Calculated properties

With r2SCAN, we obtain for neutral interstitial B (B_{i}) in intermetallic Hf4Ir3Zn in I4/mmm (pure-element reservoirs, 32-atom supercell) a formation energy of -0.4 eV. Calculations on a S dopant on a Br site (SBr) in AcHBrI in R3m (on 1 of 7 sublattice sites) with MS-B86bl (remark: doubtful: it includes the strain energy of another functional's geometry) yield a ΔE_sub of 2.6 eV. With r2SCAN+rVV10, we obtain for a neutral Cu-site vacancy (VCu) in intermetallic TiCo4Cu in F-43m (pure-element reservoirs, 24-atom supercell) (remark: doubtful) a formation energy of 2.0 eV. Calculations on a Si dopant on a N site (SiN) (site 3 of 7) in scandium indium gallium nitride (Sc3In2Ga2N7) in R3m (x_Si = 14.3%) with MS0 (remark: doubtful) yield a net spin magnetization integrated over the cell of 0.129 μ_B and a maximum site-projected spin moment of 0.019 μ_B. Calculations on a neutral P-site vacancy (VP) (site 3 of 4) in indium gallium phosphide (InGa6P7) in P1 (pure-element reservoirs, 28-atom supercell) with PBEsol+D3 (remark: doubtful: it includes the strain energy of another functional's geometry) yield a formation energy of 3.5 eV. With r2SCAN, we obtain for a (0001) slab of intermetallic Ti3W4 in R-3m (d_slab = 19.0 Å) a mean distance to the closest neighbouring atom of 2.658 Å, a distance between the top and bottom atomic planes of the slab of 17.68 Å and a minimum interatomic distance of 2.453 Å. Calculations on a neutral Si-site vacancy (VSi) in Ti3Ta3C4Si2 in P-3m1 (pure-element reservoirs, 48-atom supercell) with SevenNet-l3i5 (machine-learned potential) yield a formation energy of 1.8 eV. Calculations on a neutral Al interstitial in Y2Ni3AlSi4 in P-4m2 (30-atom cell, from the pure elements) with PBEsol yield a formation energy of 3.0 eV.